First-principles data

compound, symmetry, case, theory, remark, result
Ba2IrBiN, "P4/mmm, #123", "Sb substitutional on Ir, substituted fraction x = 1/6", optPBE-vdW, -, density of electronic states g(E) within roughly 0.4 eV on either side of the Fermi level 0.465 states/eV per atom
Ca5In2, "C2/c, #15", "Zn substitutional on In, substituted fraction x = 1/8", DFT-HSE06, -, density of electronic states g(E) within roughly 0.4 eV on either side of the Fermi level 0.496 states/eV per atom
Au3In, "Pm-3m, #221", "neutral Au interstitial, calculated in a cell of 32 atoms", DFT-r2SCAN, -, density of electronic states g(E) within roughly 0.4 eV on either side of the Fermi level 0.285 states/eV per atom
Nb2CrMn, "P4/mmm, #123", "neutral vacancy on the Mn sublattice, calculated in a cell of 32 atoms", DFT-HSE06, -, density of electronic states g(E) within roughly 0.4 eV on either side of the Fermi level 0.603 states/eV per atom
edgarite (Nb3FeS6), P6322, "Cr substituting for Fe, 1 in 4", DFT-PBEsol, -, density of electronic states g(E) within roughly 0.4 eV on either side of the Fermi level 0.352 states/eV per atom; spin polarisation in the vicinity of the Fermi level 11.68 %; M_tot per cell 5.288 μ_B; largest atomic spin magnetic moment 2.491 μ_B
famatinite Cu3SbS4, "I-42m, #121", "N substitutional on S, 25% N doping", optB88-vdW, -, density of electronic states g(E) within roughly 0.4 eV on either side of the Fermi level 0.530 states/eV per atom
Mo2Ir3Rh3, "P-6m2, #187", "neutral antisite Mo on the Ir sublattice, calculated in a cell of 24 atoms", rev-vdW-DF2, -, density of electronic states g(E) within roughly 0.4 eV on either side of the Fermi level 0.677 states/eV per atom
La2CuIn7, "P4mm, #99", -, DFT-PBEsol, -, density of electronic states g(E) within roughly 0.4 eV on either side of the Fermi level 0.422 states/eV per atom
Cs2PdCuCl6, I4/mmm, "neutral Cs interstitial, 30-atom cell", DFT-PBEsol, -, density of electronic states g(E) within roughly 0.4 eV on either side of the Fermi level 0.195 states/eV per atom
ordered ZrW0.5Mo1.5, "R-3m, #166", -, DFT-r2SCAN, -, density of electronic states g(E) within roughly 0.4 eV on either side of the Fermi level 0.536 states/eV per atom
Ti4C3Ge, "P63/mmc, #194", -, DFT-r2SCAN, -, density of electronic states g(E) within roughly 0.4 eV on either side of the Fermi level 0.272 states/eV per atom
A15 Nb3Pt, Pm-3n, "Rh substituting for Pt, 1 in 8", DFT-HSE06, -, density of electronic states g(E) within roughly 0.4 eV on either side of the Fermi level 0.838 states/eV per atom
Mg4Pd5Au4, "C2/m, #12", "Hg substitutional on Au (site 1 of 2), 25% Hg doping", DFT-r2SCAN, -, density of electronic states g(E) within roughly 0.4 eV on either side of the Fermi level 0.314 states/eV per atom
MnPdCu4, "F-43m, #216", -, DFT-r2SCAN, -, density of electronic states g(E) within roughly 0.4 eV on either side of the Fermi level 0.406 states/eV per atom; spin polarisation in the vicinity of the Fermi level -14.30 %; largest atomic spin magnetic moment 4.342 μ_B
RhPtNiAl3, "P4mm, #99", "neutral antisite Al on the Pt sublattice, calculated in a cell of 24 atoms", WC, -, density of electronic states g(E) within roughly 0.4 eV on either side of the Fermi level 0.359 states/eV per atom
Ca3Cu7Zn2, "C2/m, #12", "neutral vacancy on the Cu sublattice (6-fold site), calculated in a cell of 36 atoms", DFT-HSE06, -, density of electronic states g(E) within roughly 0.4 eV on either side of the Fermi level 0.364 states/eV per atom
tetragonal MoGe2, -, "Ni substitutional on Ge, substituted fraction x = 1/18", OFR2, -, density of electronic states g(E) within roughly 0.4 eV on either side of the Fermi level 0.420 states/eV per atom
ZrPd2Si2, I4/mmm, "As substituting for Si, 1 in 10", DFT (LDA), -, density of electronic states g(E) within roughly 0.4 eV on either side of the Fermi level 0.493 states/eV per atom
Pt3Ni5, "C2/m, #12", "Au substitutional on Ni (next to 9 Ni and 3 Pt), substituted fraction x = 1/15", DFT-PBEsol, -, density of electronic states g(E) within roughly 0.4 eV on either side of the Fermi level 1.476 states/eV per atom; spin polarisation in the vicinity of the Fermi level -49.77 %; M_tot per cell 11.93 μ_B; largest atomic spin magnetic moment 0.777 μ_B
Co4AlB, "I422, #97", -, DFT-r2SCAN, -, density of electronic states g(E) within roughly 0.4 eV on either side of the Fermi level 0.767 states/eV per atom; spin polarisation in the vicinity of the Fermi level -70.94 %; largest atomic spin magnetic moment 1.517 μ_B; ΔE_mix vs. I4/mcm Co2B and I4/mcm Co2Al 116.8 meV atom⁻¹
Hf3MoS4Te2Se2, Cm, -, DFT-PBEsol, -, density of electronic states g(E) within roughly 0.4 eV on either side of the Fermi level 0.486 states/eV per atom; ΔE_mix vs. Imm2 Hf2S2TeSe and Imm2 Mo2S2TeSe 93.25 meV atom⁻¹
Nb2Ta2VAl, "C2/m, #12", -, DFT-PBEsol, -, density of electronic states g(E) within roughly 0.4 eV on either side of the Fermi level 0.962 states/eV per atom; ΔE_mix vs. R-3m Nb2V3Al and R-3m Nb2Ta3Al -6.679 meV atom⁻¹
CaBi, "P4/mmm, #123", "neutral interstitial C, calculated in a cell of 32 atoms", r2SCAN+D3(BJ)-ATM+SOC, doubtful, density of electronic states g(E) within roughly 0.4 eV on either side of the Fermi level 0.391 states/eV per atom
FeIr5, "Cmmm, #65", "neutral vacancy on the Ir sublattice (site 1 of 3), calculated in a cell of 48 atoms", DFT-PBEsol, -, density of electronic states g(E) within roughly 0.4 eV on either side of the Fermi level 1.105 states/eV per atom; spin polarisation in the vicinity of the Fermi level -0.03 %; M_tot per cell 1.846 μ_B; largest atomic spin magnetic moment 2.380 μ_B